Q: What does r2SCAN give for Si2O3F2 [Fdd2]?
A: The E_f is -3.15 eV/atom.

Q: What does r2SCAN give for Hf7Ti5Sb4As2 [P-4m2]?
A: The E_f is -0.68 eV/atom.

Task: estimate the r2SCAN result for ThMnNiGe2 [I-4m2].
Answer: E_f -0.63 eV/atom

Task: estimate the r2SCAN+D4 result for ThNI [P4/nmm].
Answer: E_f -2.07 eV/atom

Task: estimate the r2SCAN result for Y4Zr3O12 (yttrium zirconium oxide) [P1].
Answer: E_f -3.82 eV/atom

Task: estimate the r2SCAN result for CaSn(BO3)2 [P-31c].
Answer: E_f -2.63 eV/atom

Q: What does r2SCAN give for Hf2ON2 [P-3m1]?
A: The E_f is -2.33 eV/atom.

Task: estimate the r2SCAN+rVV10 result for GdBiI6 (gadolinium bismuth iodide) [R3].
Answer: E_f -1.05 eV/atom